Computed values

Calculations on the lead mercury zinc sulfide Pb₃Hg₂Zn₃S₈ [P3m1] with HSE06 yield a density of 5.775 g/cm3, a mean nearest-neighbour distance of 2.512 Å, a lattice parameter along the a axis of 4.037 Å, a c-axis lattice parameter of 30.06 Å and a mean bond length between the Pb site and its 4 nearest neighbours of 2.849 Å.
Calculations on the manganese chromium lead selenide MnCr₂PbSe₆ [R3] with r2SCAN yield a density of 6.186 g/cm3, a mean nearest-neighbour distance of 2.555 Å, a lattice parameter along the a axis of 6.651 Å, a c-axis lattice parameter of 17.66 Å and a mean bond length between the Pb site and its 6 nearest neighbours of 2.915 Å.
With HSE06, we obtain for GaAlSSe₂ [Imm2] a density of 3.449 g/cm3 and a mean nearest-neighbour distance of 2.296 Å.
Calculations on PtCo₃Pd intermetallic [Imm2] with PBEsol yield a density of 12.84 g/cm3, a mean nearest-neighbour distance of 2.525 Å, a lattice parameter along the a axis of 2.627 Å, a lattice constant b of 3.581 Å, a c-axis lattice parameter of 13.15 Å and a mean bond length between the Pt site and its 12 nearest neighbours of 2.605 Å.
With r2SCAN, we obtain for the yttrium gallium germanide YGaGe [P6₃/mmc] a density of 6.237 g/cm3, a mean nearest-neighbour distance of 2.663 Å, a lattice parameter along the a axis of 4.187 Å, a c-axis lattice parameter of 8.109 Å and a mean bond length between the Ga site and its 3 nearest neighbours of 2.418 Å.
With r2SCAN, we obtain for the sodium platinum oxide Na₂Pt₃O₄ [Immm] a density of 10.14 g/cm3, a mean nearest-neighbour distance of 2.129 Å, a lattice parameter along the a axis of 3.129 Å, a lattice constant b of 5.430 Å, a c-axis lattice parameter of 13.40 Å and a mean bond length between the Pt site and its 4 nearest neighbours of 2.055 Å.
Calculations on the gallium indium oxide GaInO₃ [Cmcm] with PBEsol yield a density of 7.495 g/cm3, a mean nearest-neighbour distance of 2.029 Å, a lattice parameter along the a axis of 2.985 Å, a lattice constant b of 9.748 Å, a c-axis lattice parameter of 7.083 Å and a mean bond length between the In site and its 6 nearest neighbours of 2.271 Å.
Experiment gives Ta2O5 (phase not stated) a density of 8.2 g/cm³ (given as specific gravity). Calculations on Ta₂O₅ (tantalum pentoxide) [I4/mmm] with PBEsol yield a density of 5.551 g/cm3, a mean nearest-neighbour distance of 1.909 Å, a lattice parameter along the a axis of 5.251 Å, a c-axis lattice parameter of 9.588 Å and a shortest interatomic distance involving Ta of 1.887 Å.